{"compound": "rock-salt MgSe", "method": "the relaxation of a second structure type (r2SCAN+rVV10)", "calculated E_g^KS(zinc-blende phase) − E_g^KS(initial phase) [eV]": 0.84, "volume change on transformation to the zinc-blende structure [%]": 28.3}
{"compound": "cubic LiAt", "space_group": "Fm-3m", "method": "the relaxation of a second structure type (r2SCAN+rVV10)", "calculated E_g^KS(zinc-blende phase) − E_g^KS(initial phase) [eV]": 0.19, "volume change on transformation to the zinc-blende structure [%]": 20.4}
{"compound": "NaCl-type MgPo", "method": "the relaxation of a second structure type (r2SCAN)", "calculated E_g^KS(zinc-blende phase) − E_g^KS(initial phase) [eV]": 1.27, "volume change on transformation to the zinc-blende structure [%]": 27.8}